* LaLuTe₆, 2D form, +1.5% biaxial strain in its plane: vdW-DF-C09 (remark: doubtful) near-Fermi-level density of states (DOS, window half-width ≈ 0.2 eV) 0.310 states/eV per atom
* PdPtSi₂ [No. 26], +2.4% biaxial strain in the (010) plane: PBE near-Fermi-level density of states (DOS, window half-width ≈ 0.2 eV) 0.249 states/eV per atom
* MnFe3B4 [Pm], -1% biaxial strain in the (001) plane: LDA near-Fermi-level density of states (DOS, window half-width ≈ 0.2 eV) 0.655 states/eV per atom, DOS spin polarization near EF -66.83 %, largest on-site spin moment 1.543 μB
* Ge₂PbC₃ [No. 156]: LDA near-Fermi-level density of states (DOS, window half-width ≈ 0.2 eV) 0.189 states/eV per atom
* MoW₂Ta₂N₅ [No. 156], +1.6% biaxial strain in the (0001) plane: PBE (remark: doubtful: the k-mesh, or the interpolation on it, may be too coarse) near-Fermi-level density of states (DOS, window half-width ≈ 0.2 eV) 0.406 states/eV per atom
* Au₃Co₃Fe₂ [No. 47], at 4 GPa: PW91 near-Fermi-level density of states (DOS, window half-width ≈ 0.2 eV) 0.801 states/eV per atom, DOS spin polarization near EF -65.02 %, largest on-site spin moment 2.992 μB
* TiC [No. 225], on the lattice of VC: rev-vdW-DF2 near-Fermi-level density of states (DOS, window half-width ≈ 0.2 eV) 0.134 states/eV per atom
* 2H-NbSe₂, -0.5% biaxial strain in the (0001) plane: optB88-vdW near-Fermi-level density of states (DOS, window half-width ≈ 0.2 eV) 0.907 states/eV per atom